DFT results

AlN (aluminum nitride), Ga–vacancy defect pair (Ga_Al–V_N), charge +2, spin 1/2, about Cs symmetry, nucleus: Al with 4 N at 1.88 to 1.89 Å, 3.13 Å from the atom with the most spin
functional: PBEsol on HSE06 geometries
²⁷Al quadrupolar coupling constant: 0.75 MHz
site spin magnetisation (Voronoi-cell integration): 0.005 electrons

sapphire (aluminum oxide), Tc replacing Al, charge -1, spin 1/2, about C3 symmetry, nucleus: Al with 6 O at 1.85 to 2.00 Å, 3.54 Å from the atom with the most spin, mean of 3 alike
functional: PBEsol on HSE06 geometries
²⁷Al quadrupolar coupling constant: -5.80 MHz
site spin magnetisation (Voronoi-cell integration): 0.001 electrons